DFT results

crystal & system & functional & remark & initial-state O 1s core-level binding energy shift relative to the O average in the defect-free film [eV] & initial-state contribution to the O 1s binding energy shift, referenced to the same atom with no defect present [eV] \\
\hline
InGaZnO$_4$ with an amorphous structure & O atom (bonded to 1 In, 1 Ga and 1 Zn; 3.35 Å from the defect) at an O vacancy (charge 0; the missing O was bonded to 2 In and 2 Zn; nearest metals In at 1.4 Å, Zn at 1.8 Å, In at 2.4 Å, Zn at 2.8 Å and In at 3.8 Å) & r²SCAN & not checked against measurements; a learned potential made the glass; with the core hole its sign may differ & -0.69 & 0.04 \\